First-principles data

Compound, Space group, Functional, Remark, Onset of direct absorption at 1 per μm [eV], Theoretical onset above band gap [eV], Onset of direct absorption at 10 per μm [eV], Direct absorption at 589 nm [per μm], Efficiency of an ideal solar cell 0.5 μm thick by direct absorption [%]
triclinic Li2C6H4O8S2·2H2O, P-1, r2SCAN+rVV10 shifted to the HSE06 gap, -, 4.18, 0.00, 4.21, 0.00, 0.0
monoclinic Na5AgBr6, C2/m, r2SCAN+rVV10 shifted to the HSE06 gap, -, 5.11, 0.86, 5.95, 0.00, 0.0
NdFeO3, Pnma, r2SCAN+U shifted to the HSE06 gap, 4f levels left out, 3.76, 0.12, 3.97, 0.00, 0.4
BaAcPuO6, P-31c, r2SCAN shifted to the HSE06 gap, -, 3.26, 0.08, 3.61, 0.00, 2.5
monoclinic RbAgTc2O8, C2/m, r2SCAN shifted to the HSE06 gap, -, 3.34, 0.09, 3.61, 0.00, 2.0
orthorhombic CsLuF4, Cmcm, r2SCAN shifted to the HSE06 gap, -, 8.41, 0.23, 10.34, 0.00, 0.0
tetragonal Sr3CaH4Br4, P4mm, r2SCAN+rVV10 shifted to the HSE06 gap, -, 5.28, 0.46, 5.79, 0.00, 0.0
tetragonal Ag5AlCl8, I-4m2, r2SCAN+rVV10 shifted to the HSE06 gap, -, 3.28, 0.09, 4.31, 0.00, 2.1
tetragonal BaPr2Sc2O7, P4_2/mnm, r2SCAN shifted to the HSE06 gap, 4f levels left out, 5.79, 0.61, 6.15, 0.00, 0.0
rhombohedral AlNpO3, R-3c, r2SCAN shifted to the HSE06 gap, -, 2.89, 0.02, 3.07, 0.00, 5.9
Cs3Ca2I2Br5, I4/mmm, r2SCAN shifted to the HSE06 gap + spin-orbit coupling, -, 5.26, 0.19, 5.68, 0.00, 0.0
monoclinic KCr3O8, C2/m, r2SCAN+U shifted to the HSE06 gap, -, 3.25, 0.12, 3.35, 0.00, 2.4
monoclinic TlCuAlF6, C2, r2SCAN shifted to the HSE06 gap, -, 4.07, 0.07, 6.98, 0.00, 0.0
rhombohedral HgMnCl4, R-3m, r2SCAN+U+rVV10 shifted to the HSE06 gap, -, 4.11, 0.68, 4.96, 0.00, 0.2
C12H8Cu3N14O6, P-1, r2SCAN+rVV10 shifted to the HSE06 gap, -, 3.20, 0.51, 3.34, 0.00, 2.3
ScHfTaO6, P42nm, r2SCAN shifted to the HSE06 gap, -, 5.68, 0.57, 5.73, 0.00, 0.0
monoclinic Ba2Y2O5, C2/m, r2SCAN shifted to the HSE06 gap, -, 4.84, 0.50, 5.62, 0.00, 0.0
rhombohedral ThFeH6, R-3m, r2SCAN shifted to the HSE06 gap, -, 3.58, 0.19, 3.68, 0.00, 0.9
trigonal Tl3AgMn2Cl8, P-3m1, r2SCAN+U+rVV10 shifted to the HSE06 gap, -, 4.52, 0.32, 5.10, 0.00, 0.0
orthorhombic Li3Mg2F7, Cmc2_1, r2SCAN shifted to the HSE06 gap, -, 10.00, 0.06, 10.39, 0.00, 0.0
CsCu2F5, P21/c, r2SCAN shifted to the HSE06 gap, -, 4.55, 0.02, 4.56, 0.00, 0.0
monoclinic CsKGeSe2S, C2/m, r2SCAN+rVV10 shifted to the HSE06 gap, -, 3.17, 0.36, 3.75, 0.00, 2.7
triclinic Ca2Cr(PO4)2·2H2O, P-1, r2SCAN+U shifted to the HSE06 gap, -, 4.43, 0.06, 7.61, 0.00, 0.0
triclinic Cs2HgZn2H6, P-1, r2SCAN shifted to the HSE06 gap, -, 3.93, 0.52, 4.20, 0.00, 0.0
tetragonal Rb4Ni3F10, I4/mmm, r2SCAN+U shifted to the HSE06 gap, -, 6.43, 0.32, 6.53, 0.00, 0.0
monoclinic NaAuS4O14, P2_1/c, r2SCAN shifted to the HSE06 gap, -, 3.73, 0.05, 3.97, 0.00, 0.4
monoclinic Li2Hg2TeO6, C2/m, r2SCAN shifted to the HSE06 gap, -, 3.75, 0.46, 4.49, 0.00, 0.3
monoclinic SnHPO4, P2_1/c, r2SCAN+rVV10 shifted to the HSE06 gap, -, 5.06, 0.61, 5.56, 0.00, 0.0
BiGeF7, P21, r2SCAN shifted to the HSE06 gap, -, 6.56, 0.33, 7.01, 0.00, 0.0
trigonal PbUZrO6, P-31c, r2SCAN shifted to the HSE06 gap, -, 3.35, 0.27, 4.09, 0.00, 2.0
orthorhombic LaY7O12, I2_12_12_1, r2SCAN shifted to the HSE06 gap, -, 5.53, 0.21, 6.31, 0.00, 0.0
monoclinic LiBiW2O8, P2/c, r2SCAN shifted to the HSE06 gap, -, 3.52, 0.17, 4.20, 0.00, 1.2